compound; space group; case; functional; remark; result
the reaction Ni(CH3N(CH3)CH2CHN(CH3)CH3)* → Ni* + CH3N(CH3)CH2CHN(CH3)CH3* on Al-terminated NiAl(100); -; -; rev-vdW-DF2; this method missed its lab check; reaction barrier measured from the adsorbed reactant 1.23 eV
a-InGaZnO₄ at a low density of 5.53 g/cm³; -; "O atom (bonded to 1 Ga and 2 Zn; 3.44 Å from the defect) at two interstitial H from a split H2 (charge 0; as one H on metal and a hydroxyl; the metals nearest to either H are Zn at 1.7 Å, Zn at 1.7 Å, Zn at 2.3 Å, Ga at 2.4 Å and Ga at 2.6 Å)"; DFT-r2SCAN; "not checked against measurements; a learned potential made the glass; with the core hole its sign may differ"; "O 1s binding energy shift without final-state effects, relative to the O average in the defect-free film -0.19 eV; defect-induced initial-state shift in the O 1s binding energy of the same atom 0.27 eV"
a single Mo adatom at an A step (with a square microfacet) of Zn(0001); -; -; r²SCAN+rVV10; "this method missed its lab check on barriers; the adatom is metastable, as it's lower once it enters or rearranges the surface; the adatom is partly embedded, or the surface buckles under it; probably depends on the cell's size; functionals disagree on its spin"; step-edge diffusion barrier (hopping along the step's foot) 0.481 eV
SiO₂/Si(001) stack compressed biaxially by 1.5%; -; "Si atom (bonded to 4 Si at 2.33 to 2.34 Å; 2.6 Å from the defect's centre; 8.9 Å into the Si from the other interface) at interstitial H (charge -1; 9.0 Å into the Si from the interface) in a stack"; r²SCAN ΔSCF on HSE06 geometries; "atoms' shifts narrowly missed their lab check; one small model of the interface; the frozen core made Si's shifts 12% too large in test molecules"; Si 2p core-level shift relative to the same atom in the defect-free structure -0.57 eV
Hf₀.₅Zr₀.₅O₂ (polar orthorhombic Pca2₁) doped with Lu on 6.25% of the cation sublattice and charge-balanced by vacancies on 1.56% of O sites; -; clamped to the polar phase's (001) plane at +2% biaxial strain, in its own lowest orientation, one quasi-random Hf15Zr15Lu2O63 cell; HSE06 on r²SCAN+rVV10 geometries; not checked against measurements; "highest occupied electronic level measured from that of the polar Pca2_1 film, with energies lined up at the anions -0.02 eV; ΔEC relative to the polar Pca21 film (aligned at the anions) 0.04 eV"
Al3Sc; Pm-3m; randomly placed Ta atoms on Sc sites, 2.9 per 100 lattice sites, or 12% of the Sc sites; DFT-PBEsol; -; "root-mean-square displacement of atoms from their ideal lattice positions 0.02 Å; maximum principal strain across cells, referenced to the volume-matched perfect crystal, with an uncertainty of up to 2 percentage points 0.1 %"
non-crystalline Ga-Zn oxide of metal composition Ga:Zn = 5:1; -; "O atom (bonded to 2 Ga and 2 Zn; 3.67 Å from the defect) at interstitial H (charge -1; as a hydroxyl; nearest metals Ga at 2.4 Å, Ga at 2.6 Å, Zn at 2.6 Å, Ga at 2.7 Å and Zn at 2.9 Å)"; DFT-r2SCAN; "not checked against measurements; a learned potential made the glass; metals trap two of the electrons; includes a lasting rearrangement of the glass; without the cell's charged background, about 0.2 eV higher per unit of positive charge; with the core hole its sign may differ"; "O 1s binding energy shift without final-state effects, relative to the O average in the defect-free film 0.72 eV; defect-induced initial-state shift in the O 1s binding energy of the same atom 0.32 eV"
surface obtained by adding 3.6 Cl atoms per nm² to bare Al(111); -; recoil ejection of AlCl from the surface, kick along the outward normal to the group fragment of 1 Al and 1 Cl as a whole with ligands that it shared with its neighbours, which has 8 Al-Al and 1 Cl-Al bonds to the surface and whose Al lies 3.55 Å below the highest atom, 0.83 nm² cell at 0 K, one trajectory after a recoil of 4.001 eV; r²SCAN molecular dynamics; -; "net potential-energy increase ΔEp after 159.52 fs 2.79 eV; net potential-energy increase ΔEp after 198.48 fs 2.80 eV; net potential-energy increase ΔEp after 245.23 fs 3.09 eV; net potential-energy increase ΔEp after 288.08 fs 2.85 eV"
β-Si₃N₄(0001) with respective NH₂ and NH surface densities of 6.0 and 6.0 nm⁻²; -; "reaction N-SiMe(NMe2)2* + NH3 → N-SiMe(NH2)(NMe2)* + HNMe2 (co-reactant's ligand exchange; following N-H* + SiMe(NMe2)3 → N-SiMe(NMe2)2* + HNMe2; the grafted Si is bonded to one NH of the surface), 1.50 nm² cell"; HSE06-D3(BJ)//r²SCAN+rVV10; r2SCAN+rVV10 missed its lab check on barriers; "barrier height ΔE‡ referenced to the adsorbed reactant state 1.72 eV; E(TS) − E(separated reactants) 1.33 eV; transition-state energy relative to the adsorbed products 1.67 eV"
single Pt adatom at a triangular-microfacet step edge (B step) on the (0001) face of Zr; -; -; transition-state theory on PBEsol; the same calculation in r2SCAN+rVV10 missed its lab check on barriers; "step-down hop rate per path at 25 °C 1.3e-13 s⁻¹; step-down hop rate per path at 100 °C 1.5e-08 s⁻¹; step-down hop rate per path at 250 °C 0.0089 s⁻¹; step-down hop rate per path at 400 °C 14 s⁻¹"
reaction Ti(CH3)2(Cp)* → Ti(CH3)2* + (Cp)* on Si/Ti-terminated C54-TiSi2(131) (axes a < b < c); -; -; optB88-vdW//rev-vdW-DF2; "the same calculation in rev-vdW-DF2 missed its lab check; a much lower path may exist; DFT didn't follow the whole path"; reaction barrier measured from the adsorbed reactant 1.47 eV
unpassivated (110) face of rutile-structured GeO₂; -; ordered monolayer of the amine C10H6F17N (R-NH2 → RNH2*, R = 1H,1H,2H,2H-perfluorodecyl), 3.74 molecules per nm², 2 per cell; r²SCAN+rVV10 on rev-vdW-DF2 geometries; "this kind of calculation missed its lab check; sensitive to the slab's thickness; such changes were mostly too negative"; coating-induced vacuum level shift without band bending -1.93 eV
non-crystalline In-Zn oxide of metal composition In:Zn = 1:5; -; "O atom (bonded to 4 Zn; 3.93 Å from the defect) at interstitial H (charge -1; as a hydroxyl; nearest metals Zn at 2.4 Å, Zn at 2.6 Å, Zn at 2.7 Å, Zn at 2.9 Å and Zn at 3.0 Å)"; HSE06 on r²SCAN geometries; "such values missed their lab check; a learned potential made the glass; it may ionize in a larger cell; metals trap two of the electrons, and in HSE06 such forms are almost never as stable as charge +1"; ¹⁷O quadrupole coupling constant (C_Q) -1.90 MHz
Cp–SiI₂ bond breaking, cyclo[CH(SiI₂)CHCHCHCH]* → (Cp)* + SiI₂*, on Ni/Si-terminated NiSi (010) (lattice parameters b < a < c); -; -; harmonic transition-state theory on r²SCAN+rVV10//rev-vdW-DF2; "the same calculation in rev-vdW-DF2 missed its lab check on barriers; a bond is so stretched that an adsorbate may be little more than its pieces; the barrier may be far too high, as the path may not begin at the reactant's lowest pose"; "log10 of the rate constant of the forward reaction in s⁻¹ at 200 °C 1.6; log10 of the rate constant of the forward reaction in s⁻¹ at 300 °C 3.6; log10 of the rate constant of the forward reaction in s⁻¹ at 400 °C 5.1"
P_Ti substitutional defect in amorphous TiSi; -; mean over sites; PBEsol on r²SCAN geometries; "not checked against measurements; a learned potential made the glass; other atoms move most in some hops; some hops don't start from their lowest state; sites were chosen for an easy hop of the host's atom"; vacancy-mediated migration barrier into an adjacent Ti vacancy 0.36 eV
gas-phase MoO₂(C₂H₅)Br + Zn(C₂H₅)₂ ligand-exchange product complex before dissociation into MoO₂(C₂H₅)₂ and Zn(C₂H₅)Br; -; singlet; ωB97X-V; -; "Zn-Br internuclear distance for the bond formed in going from reactants to products 2.43 Å; Mayer bond order of the Zn–Br bond formed in the reaction 0.59"